DFT results

Within DFT-HSE06, H_i near a-SiO$_{2}$ on β-Ga$_{2}$O$_{3}$(-201) (5.2 Å into the β-Ga2O3 from interface 1, bonded to 1 O at charge +1, bonded to 1 Ga at charge -1) (remark: one site in one model; one charge is only metastable; the H stays a proton, with its electrons on the stack's own atoms; its depth differs with its charge; this method missed its lab check; includes rebonding) is found to have a vertical level above valence band of β-Ga2O3 (charge 0 to +1) of 3.10 eV, a relaxation energy after the vertical transition (charge 0 to +1) of 1.86 eV and a mass-weighted displacement ΔQ between the charge states (+1/0) of 7.3 amu^½ Å.